Simulation summary

r²SCAN, of the electrons alone gives sulvanite Cu3NbSe4 (space group P-43m) a refractive index of 2.636 and a birefringence of 0.000.

r²SCAN, of the electrons alone, at long wavelengths gives Ti2NdLiO6 (space group R3) a refractive index of 2.332 and a birefringence of 0.099.